First-principles data

KBiHf2O6 (space group Pmm2) / HSE06@PBE / calculated bandgap: 4.93 eV
AlMoN$_{2}$ (space group P4/mmm), fixed MoVN$_{2}$ cell / PBEsol+SOC / calculated bandgap: 0.00 eV
Al$_{3}$In$_{2}$N$_{8}$Sc$_{3}$ (space group Pm), fixed In$_{2}$Ga$_{3}$Al$_{3}$N$_{8}$ cell / DFT-PBEsol / calculated bandgap: 1.82 eV
Ge$_{3}$Ni$_{4}$Si (space group Pm), [001]–[010] shear strain: +1.2% / DFT-PBEsol / calculated bandgap: 0.00 eV
Al2AsSb (space group R3m) / DFT (LDA) / calculated bandgap: 0.57 eV
H$_{8}$In$_{2}$Mg (space group P$\bar{3}$m1) / PBE0@PBE / calculated bandgap: 4.75 eV
willemite-II N$_{4}$Si$_{3}$ (space group I$\bar{4}$3d) / DFT-PBE / calculated bandgap: 4.11 eV; vs experiment: N4Si3 (amorphous): band gap 5.0 eV (298 K)
C$_{3}$NbTaW (space group P3m1) / rSCAN / calculated bandgap: 0.00 eV
GaSeTeTl (space group R3m), [1$\bar{1}$00]–[0001] shear strain: +2.4% / PBE+D3(BJ) (remark: doubtful: the gap is so narrow that the bands may be crossed or inverted) / calculated bandgap: 0.03 eV
O$_{6}$Si$_{2}$Ti (space group C222) / DFT (r2SCAN) / calculated bandgap: 4.70 eV
Ge$_{2}$Se$_{3}$Sn (space group C2/m) / HSE06@PBE / calculated bandgap: 0.00 eV
CuGaOTe (space group P3m1), at p = 4.5 GPa / PBE+U / calculated bandgap: 0.00 eV
BiGa$_{2}$SbTe$_{6}$, ultrathin sheet, ε$_{biax}$ = +6% in plane / WC / calculated bandgap: 0.35 eV
W2NbGeSi5 (space group Cm) / DFT (r2SCAN) / calculated bandgap: 0.00 eV
AlSe$_{2}$Tl (space group I4/mcm), (100) plane strained biaxially by +0.75% / DFT (LDA) / calculated bandgap: 0.19 eV
GeMgO$_{2}$ (space group P4mm), at p = 3 GPa / rev-vdW-DF2 / calculated bandgap: 1.20 eV